First-principles data

We ran HSE06 on r2SCAN geometries on a Ga atom (bonded to 4 O; 3.52 Å from the defect) at interstitial H (charge -1; as H on metal; nearest metals Zn at 1.7 Å, In at 2.0 Å, Ga at 2.4 Å, Zn at 3.0 Å and Ga at 3.1 Å) in melt-quenched amorphous InGaZnO₄ (quench rate 3 K/ps) (remark: such values missed their lab check; a learned potential made the glass; usually not the lowest form at this charge) and found that its ⁷¹Ga quadrupole coupling C_Q (eQV_zz/h) is 16.4 MHz.